DFT results

Q: What does r2SCAN-D4//ωB97X-D3(BJ) give for the gas-phase ligand exchange MoCp2Cl2 + SiH3N(CH3)2 → Mo(N(CH3)2)Cp2Cl + SiH3Cl (remark: not checked against measurements; part of the path wasn't followed, so the barrier may be higher)?
A: The 298 K enthalpy of the transition structure for elementary step 2 of 2 on the singlet PES relative to infinitely separated reactants is 108.8 kJ/mol.

Task: estimate the HSE06-D3(BJ)//r2SCAN+rVV10 result for the ligand transfer F* + AlCl(CH3)2 → Cl* + AlF(CH3)2, which hands Cl to the added Zr atom (originally bonded to 6 F; already with 1 Cl in place of as many F) on β-ZrF4(100) with one added ZrF4 unit (1.54 nm² cell) (remark: not checked against measurements).
Answer: reactant adsorption energy before reaction (negative means binding) -1.58 eV, net reaction energy including product desorption, relative to the separated reactants 0.24 eV, energy of the adsorbed products relative to the separated reactants, before desorption -1.43 eV, desorption energy (E_des) of the gas-phase product 1.67 eV and ΔE (separated reactants → separated products, most stable surface structure found) 0.05 eV

Q: What does r2SCAN+rVV10 give for the reaction Co* + 2 Cl* + 2 NH3(g) → CoCl2(NH3)2(g) at the added Co atom (originally bonded to 4 Cl) on CoCl2(10-14) with an extra CoCl2 formula unit (simulation cell with a 1.49 nm² cross-section parallel to the surface) (remark: not checked against measurements; another spin state is close in energy)?
A: The total reaction energy per atom removed is -0.94 eV.

Task: estimate the r2SCAN+rVV10 result for the reaction Si-Si + HCl → Si-Cl + H-Si of one molecule with one Si-Si bond in silicon (amorphous, hydrogenated, 10 at.% H, cell formula H12Si108) (one 2.29 Å Si–Si′ bond selected for low TS energy, attacked Si with 4 Si nearest neighbors, leaving Si′ with 4, ∠Si–Si′–Si = 62°, 111°, 138° from this bond) (remark: this method missed its lab check on reaction energies; a learned potential made the glass; other bonds change too; some cells of the glass have a lower form; the attacked bond doesn't fully break).
Answer: Δ_rE relative to the infinitely separated molecule and glass, negative if exoergic -0.91 eV

Q: What does rev-vdW-DF2 give for acac(ads) + N2H4(ads) → Hacac(ads) + NH2NH(ads) on Rh(100) (Hacac: acetylacetone (enol), acac: acetylacetonate) (remark: this method missed its lab check; a lower minimum lies just before the saddle)?
A: The activation barrier with respect to the separately adsorbed reactants is 0.39 eV.

Task: estimate the r2SCAN result for a substitutional N impurity at the O site in rhombohedral LAO (total magnetic moment 1 μB for q = +4 and 0 μB for q = +3) (remark: it has rearranged away from the named sites; one charge would lose its carrier to a band; from an extrapolated curve; such values missed their lab check).
Answer: relaxation energy in charge state +4, from the equilibrium geometry of charge state +3 1.15 eV and Huang–Rhys factor in charge state +4, starting from the geometry of charge state +3 33

Q: What does r2SCAN give for the C-S pair (C_{i}–S_{C}) in 4H-silicon carbide in #186 (at the h site of C, total magnetic moment 0 μ_B for q = 0 and 1 μ_B for q = -1) (remark: it has rearranged away from the named sites)?
A: The mass-weighted atomic displacement between the relaxed 0 and -1 charge states is 1.09 amu^½ Å and the maximum ionic displacement between the 0 and -1 charge states is 0.13 angstrom.

Q: What does optB88-vdW//rev-vdW-DF2 give for Hf(NH)F4* + H* -> Hf(NH)F3* + HF* on Hf/N-terminated HfN (100) (remark: the same calculation in rev-vdW-DF2 missed its lab check; freeing the products takes more than this barrier; only an estimate, as no saddle converged; a reactant or product has no intact minimum)?
A: The activation barrier with respect to the separately adsorbed reactants is 3.15 eV.

Task: estimate the r2SCAN on HSE06 geometries result for Ir at an interstitial site in monoclinic hafnia (charge +2, spin 1/2, about Ci symmetry, nucleus: O with 4 Hf at 2.19 to 2.28 Å, 2.64 Å from the atom with the most spin, mean of 2 alike) (remark: in a test radical the isotropic part was over 25% off the all-electron value).
Answer: isotropic hyperfine interaction with the oxygen-17 nucleus -54.6 MHz and anisotropic part b of the ¹⁷O hyperfine interaction (A∥ = a_iso + 2b) -14.4 MHz

Task: estimate the r2SCAN with HSE06 band edges result for a substitutional Rh impurity at the Hf site in ordered Hf0.5Zr0.5O2 in #65 (under the most favourable growth conditions for the dopant, Δμ_Rh = -0.32 eV and Δμ_Hf = -8.85 eV relative to the elemental phases) (remark: the host itself is unstable; the chemical potentials are unsure; not checked against measurements).
Answer: formation energy E_f of the defect with charge -4 for a Fermi level at the top of the valence band 16.14 eV and formation energy for E_F in the middle of the band gap 0.32 eV

Q: What does r2SCAN + one-dimensional multiphonon theory with HSE06 coupling give for a substitutional N impurity at the O site in zirconium silicate in #141 (total spin moment of 2 μB in the +3 charge state and 1 μB in the +2 charge state, with a metastable structure in the +2 charge state) (remark: one charge is never the lowest (negative U); the same atoms are lower as another defect; the repulsion is overstated; such values missed their lab check badly, and real capture can be far faster)?
A: The hole capture cross section by direct multiphonon emission at 300 K for the defect in charge state +2 is 7.6e-22 cm².

Task: estimate the RPBE on rescaled rev-vdW-DF2 geometries result for an adatom of nitrogen on the RuAl(110) surface terminated by a mixed aluminum–ruthenium layer (N coverage 1.3 atoms/nm², lowest-energy site) (remark: the same calculation in rev-vdW-DF2 missed its lab check on pure metals).
Answer: energy change on dissociating gaseous NH3 into one N adatom and 3/2 H2(g) (negative if energy is released) 0.27 eV